PBEsol+D3(BJ) gives Si substituting for Al (site 1 of 4) in Al6As5Sb (Pmm2) (1 in 12) (remark: doubtful: it includes the strain energy of another functional's geometry) an energy of substitution of 1.50 eV.
HSE06 hybrid DFT gives Pb substituting for Al (12-fold site) in Ti2Co3Al3 (P4mm) (1 in 12) a near-Fermi-level density of states (DOS, window half-width ≈ 0.4 eV) of 0.393 states/eV per atom.
HSE06 hybrid DFT predicts that ZnMgSe₂(010) surface (#26) (14.2-Å-thick slab) has an ionisation energy of 6.48 eV.
r2SCAN+D3(BJ) gives fluorine-site sulfur (SF) (site 1 of 2) in Li₅HF₄ (#166) (1 out of 16) a net spin magnetic moment per cell of 1 μB and a largest atomic spin magnetic moment of 0.466 μB.
SevenNet-0+D3(BJ) (machine-learned potential) predicts that indium-site molybdenum (MoIn) in CuAu-type InCuS₂ (1 out of 8) has an energy of substitution of 0.88 eV.
DFT (PBEsol) predicts that a neutral copper vacancy (VCu) in AlZn₂Cu (#139) (36 atoms per supercell) has a near-Fermi-level density of states (DOS, window half-width ≈ 0.4 eV) of 0.328 states/eV per atom.
HSE06 hybrid DFT predicts that perovskite GaYO₃(001) surface (7.9-Å-thick slab) has a calculated Eg (direct) of 4.365 eV.
r2SCAN meta-GGA gives CoRh₄(110) surface (#87) (12.5-Å-thick slab) a near-Fermi-level density of states (DOS, window half-width ≈ 0.2 eV) of 1.328 states/eV per atom, a spin polarization ratio near the Fermi energy of -3.12 % and a largest atomic spin magnetic moment of 2.292 μB.